Computed values

crystal, case, functional, remark, upper limit of log10 k∞ (k∞ in s⁻¹) at 200 °C, upper limit of log10 k∞ (k∞ in s⁻¹) at 300 °C, upper limit of log10 k∞ (k∞ in s⁻¹) at 400 °C
gas-phase reaction TaCl4(NC4H8) → TaCl4 + NC4H8, NC4H8: pyrrolidino, a collision-limit estimate on CCSD(T)//PBE0-D3(BJ), not checked against measurements, -16.0, -9.7, -5.3
the gas-phase reaction Si(NMe2)3(OH) → Si(NMe2)3 + OH, -, a collision-limit estimate on CCSD(T)//PBE0-D3(BJ), not checked against measurements, -43.0, -32.2, -24.7
gas-phase reaction ZrCl3(OiPr) → ZrCl2(OiPr) + Cl, -, a collision-limit estimate on r²SCAN-D4//PBE0-D3(BJ), not checked against measurements, -36.9, -27.5, -20.9
gas-phase reaction [AlH2(OEt)]2 → 2 AlH2(OEt), -, a collision-limit estimate on CCSD(T)//PBE0-D3(BJ), not checked against measurements, -7.7, -2.8, 0.6
gas-phase reaction P(NMe2) → P + NMe2, -, a collision-limit estimate on r²SCAN-D4//PBE0-D3(BJ), not checked against measurements, -11.8, -6.7, -3.2
gas-phase reaction HfEt(NMe2)3 → HfEt(NMe2)2 + NMe2, -, a collision-limit estimate on ωB97M(2)//PBE0-D3(BJ), not checked against measurements, -25.7, -17.7, -12.1
gas-phase reaction WO(OtBu)4 → WO(OtBu)3 + OtBu, -, a collision-limit estimate on PBE0-D3(BJ), not checked against measurements, -15.3, -8.8, -4.3
gas-phase reaction BMe2(vinyl) → BMe2 + vinyl, -, a collision-limit estimate on ωB97M-V//PBE0-D3(BJ), not checked against measurements, -33.5, -24.2, -17.7
the gas-phase reaction TaCl4(acac) → TaCl4 + acac, acac: acetylacetonato, a collision-limit estimate on r²SCAN-D4//PBE0-D3(BJ), not checked against measurements, -24.4, -16.5, -10.9
gas-phase reaction Rh(allyl)(CO)2 → Rh(allyl)(CO) + CO, -, a collision-limit estimate on ωB97M-V//PBE0-D3(BJ), not checked against measurements, -1.3, 2.1, 4.5
the gas-phase reaction PBr → P + Br, -, a collision-limit estimate on ωB97M-V//PBE0-D3(BJ), not checked against measurements, -14.9, -9.7, -6.1
gas-phase reaction Ti(GeH3)(NMe2)3 → Ti(NMe2)3 + GeH3, -, a collision-limit estimate on ωB97M-V//PBE0-D3(BJ), "not checked against measurements; unsure, as CCSD(T) disagrees", -6.6, -2.3, 0.8
gas-phase reaction MgCp2(NH3) → MgCp2 + NH3, -, a collision-limit estimate on PBE0-D3(BJ), not checked against measurements, 12.0, 12.7, 13.1
the gas-phase reaction Hf(iPr)(OMe)3 → Hf(OMe)3 + iPr, -, a collision-limit estimate on r²SCAN-D4//PBE0-D3(BJ), not checked against measurements, -6.7, -1.8, 1.6
gas-phase reaction SnMe3(SiCl3) → SnMe3 + SiCl3, -, a collision-limit estimate on r²SCAN-D4//PBE0-D3(BJ), not checked against measurements, -10.2, -5.0, -1.4
gas-phase reaction SiF3(Me-amd) → SiF2(Me-amd) + F, "Me-amd: N,N'-dimethylacetamidinato", a collision-limit estimate on ωB97M(2)//PBE0-D3(BJ), not checked against measurements, -55.8, -43.0, -33.9